First-principles data

Within PBEsol on HSE06 geometries, a Si dangling bond (backed by three Si, a model of the Pb1 centre) (charge +1; 1.4 Å into the Si from the interface; nearest its centre are Si at 0.0 Å, Si at 2.3 Å and Si at 2.3 Å) in a stack of Si4O5N2/Si(001) interface (remark: atoms' shifts narrowly missed their lab check; one small model of the interface) is found to have an initial-state O 1s binding-energy shift caused by the defect (mean over 2 atoms 3.3 Å from the defect's centre) of 0.49 eV, an initial-state Si 2p binding-energy shift caused by the defect (one atom 3.4 Å from the defect's centre) of 0.51 eV, an initial-state Si 2p binding-energy shift caused by the defect (one atom 3.7 Å from the defect's centre) of 0.36 eV, an initial-state Si 2p binding-energy shift caused by the defect (one atom 3.8 Å from the defect's centre) of 0.31 eV, an initial-state Si 2p binding-energy shift caused by the defect (mean over 2 atoms 3.9 Å from the defect's centre, the 3rd highest in value of 3 sorts there) of 0.32 eV and an initial-state Si 2p binding-energy shift caused by the defect (one atom 3.9 Å from the defect's centre, the 2nd highest in value of 3 sorts there) of 0.38 eV.